amorphous indium gallium zinc oxide (In:Ga:Zn = 3:1:2 in atomic ratio) with interstitial hydrogen, N = 168 atoms, sample 7 by DD-PBE0 + transition-state theory with r²SCAN prefactors (remark: a learned potential made the glass; the activation energy is too high, to judge by measurements) -> log10 of the defect's diffusivity in cm²/s (charge +1, at 100 °C) -19.3, log10 of the defect's diffusivity in cm²/s (charge +1, at 200 °C) -15.3, log10 of the defect's diffusivity in cm²/s (charge +1, at 300 °C) -12.7, log10 of the defect's diffusivity in cm²/s (charge +1, at 400 °C) -10.9
an O vacancy in amorphous In-Ga-Zn oxide (In:Ga:Zn = 1:3:2), 168-atom sample no. 2 by r²SCAN + transition-state theory (remark: a learned potential made the glass; not checked against measurements) -> log10 of the defect's diffusivity in cm²/s (charge +2, at 100 °C) -25.9, log10 of the defect's diffusivity in cm²/s (charge +2, at 200 °C) -20.7, log10 of the defect's diffusivity in cm²/s (charge +2, at 300 °C) -17.2, log10 of the defect's diffusivity in cm²/s (charge +2, at 400 °C) -14.8